DFT (PBEsol) predicts that trigonal Hf2Ni9Sn [#164] has a B_0 of 198 GPa.
DFT (r2SCAN) gives cubic O4Ru [#217] a theoretical density of 3.05 g cm⁻³ and a cohesive energy of 4.20 eV per atom. As measured, O4Ru (monoclinic, C2/c) has a density of 3.29 g/cm³ (relative density).
r²SCAN+U gives monoclinic Fe8Ni3O18Te [#7] a B_0 of 199 GPa.
hybrid DFT (HSE06) predicts that tetragonal BaI4Li2 [#97] has a calculated E_g of 4.65 eV.